First-principles data

Al5Ni in P4/mmm; r2SCAN; interband part of Im ε(ω) at a photon energy of 0.5 eV: 131; interband part of Im ε(ω) at a photon energy of 0.75 eV: 134; interband part of Im ε(ω) at a photon energy of 1 eV: 83; interband part of Im ε(ω) at a photon energy of 1.25 eV: 64; interband part of Im ε(ω) at a photon energy of 1.5 eV: 50; interband part of Im ε(ω) at a photon energy of 2 eV: 40
Bi5Y6Sb in C2/m; r²SCAN+rVV10; interband part of Im ε(ω) at a photon energy of 3 eV: 13; interband part of Im ε(ω) at a photon energy of 5 eV: 8.3
BaGe2O2N2 in Pbcn; r2SCAN; density ρ: 5.54 g/cm3
RbKCo2Br8 in P1; r²SCAN+U+rVV10; atomic volume: 33.4 A^3/atom